{"formula": "ScSiTe3", "sg": "P-31m", "case": "Se dopant on a Te site, in the growth that favours it most", "xc": "r²SCAN+rVV10 with HSE06 band edges", "midgap formation energy [eV]": 0.15}